Computed values

According to r2SCAN, an O atom (bonded to 2 In and 2 Zn; 3.72 Å from the defect) at interstitial H (charge -1; as H on metal; nearest metals Ga at 1.7 Å, Zn at 1.8 Å, Ga at 2.5 Å, In at 2.9 Å and In at 3.2 Å) in InGaZnO₄ quenched into the amorphous state at 3 K ps⁻¹ (remark: such values missed their lab check; a learned potential made the glass; usually not the lowest form at this charge) has a quadrupole coupling C_Q of ¹⁷O of -2.87 MHz and a field-gradient asymmetry η of 0.27.